Simulation summary

reaction cyclo[C(CHC)CCHCHCH]* → cyclo[C(CH)CCHCHCH]* + C* on Al-terminated Ni2Al3(10-11)
functional: rev-vdW-DF2
remark: not checked against measurements
surface reaction energy ΔE, each adsorbate in its own cell: -0.11 eV

reaction TaCp(CO)4* → TaCp(CO)3* + CO* on N-terminated ε-TaN(10-11)
functional: rev-vdW-DF2
remark: this method puts whole depositions too far uphill
surface reaction energy ΔE, each adsorbate in its own cell: -2.38 eV

reaction CH2CHCH* + O* → CHCHCH* + OH* on the Ir(100) surface
functional: RPBE//rev-vdW-DF2
remark: not checked against measurements
surface reaction energy ΔE, each adsorbate in its own cell: -0.61 eV

surface step Al(C2H5)(CH3O)* → Al(C2H5)* + CH3O* on Al-terminated ZrAl3(110) with the D0₂₃ structure
functional: RPBE//rev-vdW-DF2
remark: this method puts whole depositions too far uphill
surface reaction energy ΔE, each adsorbate in its own cell: 0.06 eV

bare GaAs(111)A(2×2) slab, reaction GaCl3(g) → GaCl2* + Cl* (dissociative adsorption; GaCl2 goes to the As atom and Cl to the Ga atom) at two bonded surface atoms (bare Ga and bare As), 1.66 nm² cell
functional: ωB97M-V//r2SCAN+rVV10
remark: not checked against measurements; other bonds change too
reaction energy from separated reactants to product: -2.40 eV

dissociation of adsorbed CH3N(CH2)CH2CH2N(CH3)CH3 into adsorbed CH3N(CH3)CH2CH2N(CH2)CH2 and H on the Co/Si-terminated CoSi2(110) surface
functional: rev-vdW-DF2
remark: not checked against measurements
surface reaction energy ΔE, each adsorbate in its own cell: 0.19 eV

the reaction WOCl4* → WCl4* + O* on Si-terminated tetragonal WSi2(112) precovered with 14.5 Si per nm², 1.24 nm² cell
functional: optB88-vdW//rev-vdW-DF2
remark: this method puts whole depositions too far uphill; the surface itself rearranges; the layer rearranges into a lower form than its reference; an adsorbed state may be short-lived; the search may have missed a lower arrangement of the layer
surface reaction energy ΔE, each adsorbate in its own cell: -1.37 eV

bare GaAs(110), reaction Ga(CH3)3(g) → Ga(CH3)2* + CH3* (dissociative adsorption; Ga(CH3)2 goes to the As atom and CH3 to the In atom) at two bonded surface atoms (bare In and bare As), 1.35 nm² cell
functional: HSE06-D3(BJ)//r2SCAN+rVV10
remark: not checked against measurements
reaction energy from separated reactants to product: -1.38 eV

the reaction HfH(cyclo[CCHCHCHCH])Cp(NH)Cl* → HfHCp(NH)Cl* + cyclo[CCHCHCHCH]* on Hf/N-terminated HfN(100)
functional: optB88-vdW//rev-vdW-DF2
remark: this method puts whole depositions too far uphill
surface reaction energy ΔE, each adsorbate in its own cell: 0.58 eV

amorphous Si2N2O, reaction Si-N + H2S → Si-SH + H-N of one molecule with one Si-N bond, at one 1.87 Å bond picked for a low transition state and for a low product, with the attacked Si bonded to 1 O and 3 N, and the leaving N to 3 Si at angles of 89° and 153° to the bond
functional: r2SCAN+rVV10
remark: this method missed its lab check on reaction energies; a learned potential made the glass
net reaction energy E_rxn (reference: molecule in vacuum and empty glass matrix, negative values favorable): -0.77 eV

Si(100)-(2×1), with one H on each dimer atom, etch step H2O2(g) → H2O (near the surface, with no covalent bond to it) + O (on the site's neighbour Si and a further Si), with the surface's Si-Si and P-Si parted (the first reaction of H2O2 near the Si-Si back bond of (*Si)2(*SiH)SiH; doped with P; P in place of a subsurface Si, two bonds from the site), 1.18 nm² cell
functional: rev-vdW-DF2//r2SCAN+rVV10
remark: not checked against measurements; a state is metallic, and so sensitive to the k-mesh; for very heavy doping, and the dopant's effect is uncertain by about 0.1 eV
product energy relative to the separated reactants: -3.77 eV

hydroxylated monoclinic HfO2(-111), with 2.3 terminal OH and 2.3 bridging OH per nm², reaction OH* + H2O2 → OOH* + H2O (surface group's replacement), 1.31 nm² cell
functional: rev-vdW-DF2//r2SCAN+rVV10
remark: not checked against measurements; the reference surface relaxed to a lower form; the surface rearranged as it relaxed
reaction energy from separated reactants to separated products: -0.22 eV
energy of reaction ΔE_r at the most favourable site studied (reactants and products both separated): -0.38 eV
reaction energy ΔE_r before product desorption, referenced to the separated reactants: -1.21 eV
energy change on desorption of the product molecule (adsorbed → gas): 0.99 eV

the reaction SiClOCH(CH3)2* → SiOCH(CH3)2* + Cl* on Si/Ti-terminated C54-TiSi2(131) (axes a < b < c)
functional: RPBE//rev-vdW-DF2
remark: not checked against measurements
surface reaction energy ΔE, each adsorbate in its own cell: -0.54 eV

Ru(10-10) with 1.1 F per nm² on its terrace, etch step *RuO2F + *F → RuO2F2(g) (the Ru is an adatom, and takes F from the terrace), 0.92 nm² cell
functional: rev-vdW-DF2//r2SCAN+rVV10
remark: not checked against measurements; its electronic state is in doubt; r2SCAN+rVV10's magnetism here may be an artefact; the initial surface has a lower form
energy of reaction with the products at infinite separation: 6.58 eV
ΔE_rxn (to adsorbed products): 1.10 eV
reaction energy with the product kept adsorbed in its lowest-energy geometry found: 0.17 eV

a-C:H with a hydrogen content of 36 at.% (simulation cell C96H54), reaction C=C + HBr → C(Br)-CH of one molecule with one C=C bond, at one 1.32 Å bond picked as typical, with the attacked C bonded to 3 C, and the double bond's other C to 3 C at angles of 116° and 126° to the bond
functional: r2SCAN on r2SCAN+rVV10 geometries
remark: the same calculation in r2SCAN+rVV10 missed its lab check on reaction energies; the glass is a bond-switching model
net reaction energy E_rxn (reference: molecule in vacuum and empty glass matrix, negative values favorable): 2.20 eV

reaction Si2H6* → 2 SiH3* on Ni/Si-terminated NiSi(010) (axes b < a < c)
functional: r2SCAN+rVV10//rev-vdW-DF2
remark: not checked against measurements; an adsorbate has partly split; a pose with a barely broken bond is lower
surface reaction energy ΔE, each adsorbate in its own cell: -0.41 eV